Calculated properties

formula  system  functional  rise of the Ga (at 119.77 fs) [Å]  rise of the Ga (at 145.83 fs) [Å]  rise of the Ga (at 173.98 fs) [Å]  rise of the Ga (at 207.86 fs) [Å]
clean In0.5Ga0.5As(110)  recoil ejection of Ga from the surface, kick 25° from the outward normal at a random open azimuth to the Ga atom, which has 3 Ga-As bonds to the surface and lies 0.84 Å below the highest atom, 1.46 nm² cell at 0 K, one trajectory after a recoil of 7.027 eV  r2SCAN molecular dynamics  3.53  4.05  4.53  5.06